First-principles data

HISS gives substitutional tin on the indium site with additional hydrogen in the vicinity of the amorphous Al2O3/bixbyite In2O3(001) interface (in bixbyite In2O3, 0.9 Å from interface 1) (remark: one site in one model; one charge is only metastable; the passivant doesn't stay bonded at the defect; its depth differs with its charge; the same calculation in HSE06 missed its lab check) an ε(+2/+1) relative to the valence band maximum of bixbyite In2O3 of 6.24 eV.